{"formula": "niobium germanide (Nb7Ge3)", "sg": "I4/mcm", "xc": "r2SCAN", "calculated E_gap [eV]": 0.00}